Q: What does r2SCAN+rVV10//rev-vdW-DF2 give for Si2H6 adsorbed on Ni/Si-terminated NiSi(111) precovered with 1.9 dmap per nm² (1.54 nm² cell, dmap: 1-dimethylamino-2-propoxide) (remark: the same calculation in rev-vdW-DF2 missed its lab check on clean surfaces; an adsorbed state may be short-lived; the layer has a lower arrangement that the search missed)?
A: The adsorption energy (negative if bound) is -0.56 eV.

Q: What does r2SCAN-D4//ωB97X-D3(BJ) give for the protonolysis reaction WBr5(g) + HI(g) → WBr4I(g) + HBr(g) (remark: the same calculation in ωB97M-V missed its lab check on activation energies; strong spin-orbit coupling is left out)?
A: The activation enthalpy at 298 K (from separated reactants, doublet path) is 5.3 kJ/mol.

Task: estimate the r2SCAN ΔSCF on r2SCAN+rVV10 geometries result for a Si atom (bonded to 3 O and C) of intact adsorbed SiMe(OMe)3 on clean (111) surface of copper (adsorbed at an areal density of 1.14/nm²) (remark: not checked against measurements; the hole is probably overscreened in this small cell).
Answer: core-level Si 2p3/2 binding-energy shift (relative to Si bonded to 3 O and C in gaseous SiMe(OMe)3, after adding the adsorbate-free surface's work function) 0.27 eV and final-state (screening) part of the Si 2p3/2 shift (relative to Si bonded to 3 O and C in gaseous SiMe(OMe)3, after adding the adsorbate-free surface's work function) -1.68 eV

Q: What does PBE0-D3(BJ)/SMD//B3LYP-D4 give for the aqueous cleavage of the Si-O bond of Si(OH)F2-OSi(OH)3 (a cluster model of SiO2) by HO2⁻ (keeping its O-O bond) (3 further explicit waters, etchant at 1 mol/L, associative path) (remark: this method missed its lab check; the change with temperature is unreliable)?
A: The log10 of the Eyring rate per bond in s⁻¹ (80 °C, 1 mol/L of etchant) is 1.1.

Task: estimate the r²SCAN result for an O atom (bonded to 3 Ga and 1 Zn; 2.72 Å from the defect) at an O vacancy holding one H (charge -1; as H on metal; the missing O was bonded to 3 Ga; nearest metals Ga at 1.6 Å, Ga at 1.7 Å, Ga at 2.2 Å, Ga at 3.2 Å and Ga at 3.3 Å) in amorphous Ga-Zn oxide (Ga:Zn = 5:1) (remark: not checked against measurements; a learned potential made the glass; metals trap two of the electrons; without the cell's charged background, about 0.2 eV higher per unit of positive charge; with the core hole its sign may differ).
Answer: initial-state O 1s binding-energy shift (relative to its element's mean in the defect-free film) -0.01 eV and initial-state O 1s binding-energy shift (relative to the same atom without the defect) -0.09 eV

Task: estimate the rev-vdW-DF2 result for splitting of chemisorbed SiHBr into adsorbed SiH and a bromine adatom on Si-terminated Mo5Si3(110).
Answer: Si-Br distance in the transition state (breaking bond) 2.69 Å, magnitude of the transition state's imaginary frequency (rigid slab) 89 cm-1, net Bader charge on the adsorbate in the transition state -0.37 e and zero-point correction to the forward barrier -0.02 eV

Q: What does HSE06 on r2SCAN geometries give for an O atom (bonded to 1 Ga and 3 Zn at 1.84 to 2.24 Å) in amorphous gallium zinc oxide with an atomic Ga:Zn ratio of 1:1 (defect-free, melt-quenched sample 4) (remark: such values missed their lab check; a learned potential made the glass; the sign means little, as η is near 1)?
A: The quadrupole coupling C_Q of ¹⁷O is 3.32 MHz.

Task: estimate the r²SCAN result for an O atom (bonded to 2 In and 2 Zn at 1.90 to 2.31 Å) in amorphous indium zinc oxide with an atomic In:Zn ratio of 1:2 (defect-free, melt-quenched sample 6) (remark: such values missed their lab check; a learned potential made the glass).
Answer: quadrupole coupling C_Q of ¹⁷O -2.13 MHz and field-gradient asymmetry η 0.29

Q: What does ωB97M(2) with measured sublimation enthalpies and rev-vdW-DF2's formation energy of the solid give for the reaction 2 Ti(N(CH3)2)2Cl2(g) + 4 SiH2I2(g) → TiSi2(s) + TiCl4(g) + 2 SiI4(g) + 4 CH3NCH2(g) + 6 H2(g) (remark: the same calculation in ωB97M-V missed its lab check)?
A: The reaction enthalpy at 298 K is 4.85 eV.

Task: estimate the HSE06-D3(BJ)//r2SCAN+rVV10 result for the etch step (*Si)(*SiH)2Si(NH2) + H2O(g) → (*Si)(*SiH)Si(NH2)(OH) + *SiH2 (H2O breaking the Si-Si chain bond) on Si(110) surface with each topmost Si atom bonded to one H atom (A_cell = 1.25 nm²) (remark: its k-points omit Γ, so the gap may be too wide).
Answer: calculated gap of the thin slab with its surface states (before the step) 2.50 eV, highest occupied level of the slab (before the step, relative to vacuum) -5.50 eV, lowest unoccupied level of the slab (before the step, relative to vacuum) -3.00 eV, calculated gap of the thin slab with its surface states (at the transition state) 2.45 eV and calculated gap of the thin slab with its surface states (with the products adsorbed) 2.46 eV

Q: What does DD-r2SCAN give for Hg replacing Sn in cassiterite (tin dioxide) (lowest-energy configuration for each charge state) (remark: the supercell may bias an open shell's anisotropy; not checked against measurements)?
A: The lowest principal value of the elastic dipole (positive if it expands the crystal) (charge 0) is 4.6 eV, the middle principal value of the elastic dipole (positive if it expands the crystal) (charge 0) is 6.0 eV and the highest principal value of the elastic dipole (positive if it expands the crystal) (charge 0) is 8.9 eV.

Q: What does r²SCAN give for interfacial In in the Rh(111)/Al2O3(0001) coincidence interface (alpha polymorph of Al2O3, Al-terminated) (one solute atom per 0.75 nm², with Al2O3 strained -2.2% and -2.2% to fit a 3:1 surface-cell match at 30° rotation) (remark: this method missed its lab check; an idealized interface, with no sites tried inside the Al2O3; the cell's two interfaces act on each other across the thin layer; a lower structure may exist; a lower, rearranged form isn't counted; the host has moments that may be an artifact)?
A: The Rice-Wang change in the work of separation per solute atom (negative if embrittling) (solute on the Rh fracture surface) is -1.06 eV and the change in the work of separation per area (solute on the Rh fracture surface) is -0.23 J/m².

Task: estimate the r2SCAN+rVV10 result for a Cl atom (in Cl3Si; bonded to Si; Cl-Si 2.01 Å; one of 2 alike) of the adsorbed product of the step Si2Cl6 → SiCl3* + SiCl3* (SiCl3 = trichlorosilyl) on bare TiO2 rutile (110) surface (adsorbed at an areal density of 0.87/nm²) (remark: the product may have lower forms).
Answer: height above the adsorbate-free surface's top heavy atom 2.7 Å

Q: What does HSE06 give for an N dangling bond (two Si back-bonds) carrying added H in the interface region of Si3N4 on polar GaN (Si3N4/GaN interface #2 (N-polar, (000-1)), 1.8 Å on the amorphous Si3N4 side) (remark: one site in one model; a lower structure may be missing; not checked against measurements)?
A: The passivation reaction energy (negative if exothermic) exchanging atoms with H2 molecules (Fermi level at mid-gap of GaN) is -2.30 eV.

Task: estimate the r²SCAN result for a Si–Ge defect pair (Si_{Zr}–Ge_{Zr}) in monoclinic zirconia (charge 0, atom: Si with 4 O at 1.65 to 1.71 Å, part of the defect).
Answer: Bader charge of Si (ground state) 3.18 e

Task: estimate the r2SCAN+rVV10 result for B3-type Al0.67Sc0.33N with cation-site occupancies of 8.33% Zn and 8.33% Si (stress-free, Al24Sc16Si4Zn4N48 SQS supercell, one configuration).
Answer: volume per cation site 23.21 Å³